First-principles data

According to PET-OMat-S (machine-learned potential), orthorhombic Sb₃N₅ [Cmcm] ([001] axis strained uniaxially by +1.2%) has an elastic strain energy of 1.535 meV/atom and an axial stress under uniaxial loading (tensile positive) of 2.853 GPa.